DFT results

Calculations on orthorhombic CoAuIn₂ (Cmmm, no. 65) (ε_biax = +3% in the (100) plane) with DFT (PBE) yield a unit-cell edge length a of 5.427 Å, a b of 9.906 Å, a cell parameter along the c axis of 9.554 Å, a density of 9.418 g/cm3, an average distance from each atom to its closest neighbor of 2.751 Å and a min. Au–1NN distance of 2.714 Å.
With MACE-MPA-0 (machine-learned potential), we obtain for monoclinic Zr₂MoSnTe₈ (P2/m, no. 10) (remark: doubtful: it relaxed to a cell whose proportions differ from the given one's by over 8%) a cell volume per atom of 33 A^3/atom.
With WC, we obtain for a free-standing 2D crystal of NiPO₃ (in the TiPO₃ lattice) a VBM depth below vacuum of 7.2 eV.
Calculations on KRbInLiCl6 (F-43m) with DFT (r2SCAN) yield a theoretical direct band gap of 3.624 eV.
With PET-OMat-S (machine-learned potential), we obtain for Sc3GaN4 (P4/mmm) (on the lattice of Sc3InN4) a bulk modulus K of 149 GPa.
With PBE+D3(BJ), we obtain for monoclinic Ru₂Cl₃Br₃ (Pm, no. 6) a min. Ru–1NN distance of 2.359 Å and a longest Ru–neighbour distance in the first coordination sphere of 2.497 Å.
Calculations on Ga2AlSb3 (C2/m) (+1% biaxial strain in the (001) plane) with DFT (r2SCAN) yield a cell volume per atom of 23 A^3/atom.
With DFT (PBEsol), we obtain for NiAl (Pnma) a density of 5.959 g/cm3, an average distance from each atom to its closest neighbor of 2.442 Å, a unit-cell edge length a of 4.695 Å, a b of 4.107 Å, a cell parameter along the c axis of 4.952 Å and an average Al-site bond length (8 nearest neighbors) of 2.527 Å. Measurements on NiAl (Pm-3m) find a density of 5.86 g/cm³.